Simulation summary

hydrogen interstitial close to the amorphous La₂O₃/amorphous SiO₂ interface, interface 2, depth 3.0 Å into a-La₂O₃, CN(La) = 1 and CN(O) = 1 for charge +1, CN(La) = 3 for charge -1 by HSE06 hybrid DFT (remark: one site in one model; a metastable level; the H stays a proton, with its electrons on the stack's own atoms; not converged with the cell's size; its depth differs with its charge; this method missed its lab check) => defect level (0/-1) above EV of a-La₂O₃ 1.58 eV, separation between the amorphous La₂O₃ conduction-band edge and the 0/-1 trap level, EC − Et 3.15 eV, defect level (0/-1) above EV of a-SiO₂ 3.69 eV, separation between the amorphous SiO₂ conduction-band edge and the 0/-1 trap level, EC − Et 3.78 eV
near-interface oxygen vacancy in a-La₂O₃/a-HfO₂, interface 2, depth 3.2 Å into a-HfO₂, 3 hafnium neighbors by HSE06 hybrid DFT (remark: one site in one model; not converged with the cell's size; a lower structure may be missing; this method missed its lab check) => defect level (+2/0) above EV of a-La₂O₃ 3.46 eV, separation between the amorphous La₂O₃ conduction-band edge and the +2/0 trap level, EC − Et 1.26 eV, defect level (+2/0) above EV of a-HfO₂ 4.21 eV, separation between the amorphous HfO₂ conduction-band edge and the +2/0 trap level, EC − Et 1.35 eV